Task: estimate the GGA-PBE result for O substituting for N (site 2 of 7) in Y3Sc2Al2N7 [R3m] (1 in 21) (remark: doubtful).
Answer: net spin magnetic moment per cell 0.348 μB and maximum local spin moment 0.026 μB